First-principles data

bimolecular gas-phase addition step SiH2Cl2 + WOCl4 → W(SiH2ClO)Cl5 by r2SCAN-D4//ωB97X-D3(BJ) (remark: not checked against measurements) => activation enthalpy at 298 K relative to the separated reactants on the singlet surface 75.2 kJ mol⁻¹
amorphous Si3N4 with 4.3×10¹⁴ cm⁻² NH2 and 4.3×10¹⁴ cm⁻² NH, reaction Ru(PhEt)(Et-chd) → Ru(PhEt)* + Et-chd (Ru(PhEt)(Et-chd) = (1-ethyl-1,4-cyclohexadiene)(ethylbenzene)ruthenium) at a full inhibitor layer of acetic acid (bound by AcOH + NH2* → C2H3O2* + NH3; 4.3 per nm²), less one molecule per cell,, 1.16 nm² surface unit cell, gas-phase pressure of 10 Pa by transition-state theory on r2SCAN+rVV10 (remark: not checked against measurements; from a constrained structure, not a true saddle; its edge-sharing tetrahedra may be unusually reactive; one patch of a glass that a learned potential made; the slab has a lower form; with estimated vibrations) => log10 of the reactive sticking coefficient at 250 °C -17.9
layered hexagonal (held flat) ZnO with Ca on 8.33% of the cation sites, stress-free, one quasi-random Zn44Ca4O48 cell by r2SCAN+rVV10 (remark: not checked against measurements) => a-axis length 3.454 Å, lattice constant c 4.475 Å
an isolated pair of neutral Be and Xe atoms, lowest electronic state found, relative to the separate atoms by scalar-relativistic MP2 (remark: not checked against measurements) => potential energy of interaction with the atoms 1 Å apart 60.02 eV, potential energy of interaction with the atoms 1.1 Å apart 42.44 eV, potential energy of interaction with the atoms 1.2 Å apart 29.99 eV, potential energy of interaction with the atoms 1.3 Å apart 21.16 eV, potential energy of interaction with the atoms 1.4 Å apart 14.97 eV, potential energy of interaction with the atoms 1.5 Å apart 10.67 eV
gas-phase reaction AlFCl2 → AlCl2 + F by a collision-limit estimate on ωB97M(2)//PBE0-D3(BJ) (remark: not checked against measurements) => log10(k∞,max/s⁻¹) at 200 °C -52.9, log10(k∞,max/s⁻¹) at 300 °C -40.7, log10(k∞,max/s⁻¹) at 400 °C -32.1
Si3H8* + F* → SiH3SiH2SiH2* + HF* on Si-terminated NbSi2(10-12) by harmonic transition-state theory on rev-vdW-DF2 (remark: this method missed its lab check on barriers; a lower path, on which other bonds change too, may exist; only an estimate, as no saddle converged) => log10(k_f/s⁻¹) at 200 °C, per site at unit coverages -4.0, log10(k_f/s⁻¹) at 300 °C, per site at unit coverages -0.9, log10(k_f/s⁻¹) at 400 °C, per site at unit coverages 1.2, log10 of the reverse rate constant in s⁻¹ at 300 °C, per site at unit coverages 4.5
monoclinic HfO2 (space group P21/c), C on Hf's site by DFT-r2SCAN (remark: this charge state isn't settled) => shortest C–O bond length, q = -4 1.45 Å, distance of the C atom from the lattice site, charge -4 2.27 Å
amorphous TaN with one Ta atom replaced by Pd, site-averaged by RPBE on r2SCAN geometries (remark: not checked against measurements; a learned potential made the glass) => E_sub with μ_Pd and μ_Ta set to the bulk elements 1.95 eV